Calculated properties

Crystal; Case; Theory; Remark; Quadrupole coupling C_Q of ¹⁷O [MHz]; Field-gradient asymmetry η
melt-quenched amorphous InGaZnO4 (quench rate 270 K/ps); "O atom (bonded to 1 In and 3 Zn; 3.24 Å from the defect) at an O vacancy (charge 0; the missing O was bonded to 2 Ga and 1 Zn; nearest metals Zn at 1.6 Å, Ga at 1.8 Å, Ga at 1.8 Å, Zn at 3.2 Å and In at 3.4 Å)"; r2SCAN; "such values missed their lab check; a learned potential made the glass"; 1.52; 0.88